Computed values

According to rev-vdW-DF2//r²SCAN+rVV10, Mo(CO)6 adsorbed on a full inhibitor layer of octylphosphonic acid (bound by OctPO3H2 → PC8H18O3* + ½ H2; 5.4 per nm²) on bare W(110) surface (1.48 nm² of surface per supercell) (remark: not checked against measurements) has an energy of molecular adsorption, with negative values meaning bound of -0.47 eV.

According to optB88-vdW//rev-vdW-DF2, B adatom on Mo(110) precovered with 23.2 B atoms per nm² (slab area 1.12 × 10⁻¹⁴ cm² per cell) (remark: the same calculation in rev-vdW-DF2 missed its lab check on clean surfaces) has a ΔE_form (ref. BH3(g) and H2(g)) of -1.61 eV and a change in adsorption energy relative to the clean surface (positive = weaker binding) of -0.76 eV.

According to r²SCAN+rVV10//rev-vdW-DF2, Rh(CH3)F5* + H* -> RhF5* + CH4* on Rh (111) (remark: this method puts whole depositions too far uphill; the energy of spin polarization is rev-vdW-DF2's; the slab's lower magnetic state isn't used) has an energy change of the surface reaction, each species adsorbed on its own of -0.78 eV.

According to rev-vdW-DF2, a 4-layer stack of H-MoTe2 in AbA BaB AcA CaC stacking (site letters run upward through the stack, cations lowercase and anions uppercase) (remark: not checked against measurements) has an atom-averaged electrostatic potential of layer 2 minus that of layer 1 (counting from the bottom) of 7.7 mV, an atom-averaged electrostatic potential of layer 3 minus that of layer 2 (counting from the bottom) of -54.6 mV and an atom-averaged electrostatic potential of layer 4 minus that of layer 3 (counting from the bottom) of -11.2 mV.

At the PBEsol on r²SCAN geometries level, vacancy-mediated Sn diffusion in TiAlN2 (space group I4_1/amd) (ordered alloy, substitutional on the N site, paired with a N vacancy) (remark: not checked against measurements; activation energies built on it missed their lab check) shows a migration energy along [010] of 3.48 eV, an upper limit on the migration energy for diffusion in all three dimensions of 3.52 eV and a highest transition-state energy among the impurity hops, referenced to the ground-state impurity–vacancy complex of 2.03 eV.

According to r²SCAN with HSE06 band edges, W on the Zr site (W_Zr) in ferroelectric orthorhombic zirconium(IV) oxide (remark: spin-orbit coupling matters here, and is left out; less sure for a partly filled d or f shell; the host's gap may be too narrow) has a (2+/+) charge transition level above the VBM of 3.13 eV, a (2+/+) charge transition level below the CBM of 2.37 eV, a (+/0) charge transition level above the VBM of 3.41 eV, a (+/0) charge transition level below the CBM of 2.09 eV, a (0/-) charge transition level above the VBM of 4.66 eV and a (0/-) charge transition level below the CBM of 0.84 eV.

According to r2SCAN, elemental silicon (Si) (space group Fd-3m) (under uniaxial strain perpendicular to (111), in-plane lattice parameters fixed) has a small-strain constrained modulus of 208 GPa.

According to transition-state theory with Eckart tunneling on PW6B95-D3(BJ)//ωB97X-D3(BJ), the gas-phase ligand exchange SiCl4 + Zn(C2H5)2 → SiCl3CH2CH3 + Zn(C2H5)Cl (remark: not checked against measurements) has a log10(k_∞/cm³ molecule⁻¹ s⁻¹) at 100 °C of -26.8, a log10(k_∞/cm³ molecule⁻¹ s⁻¹) at 200 °C of -24.4, a log10(k_∞/cm³ molecule⁻¹ s⁻¹) at 300 °C of -22.7 and a log10(k_∞/cm³ molecule⁻¹ s⁻¹) at 400 °C of -21.6.